Simulation summary

According to r²SCAN, Ca2AuGe2 (space group C2/m) has an Au-site bond length averaged over the 4 nearest neighbours of 2.728 Å.
According to r2SCAN+D3(BJ), C14H20AuF12N2O2 (space group P2/c) has an Au-site bond length averaged over the 4 nearest neighbours of 2.177 Å.
According to r²SCAN, AuBi3O6 (space group P2/m) has an Au-site bond length averaged over the 4 nearest neighbours of 2.007 Å.
At the PBEsol level, MgAu2SiS2Se2 (space group C2) shows an Au-site bond length averaged over the 4 nearest neighbours of 2.691 Å.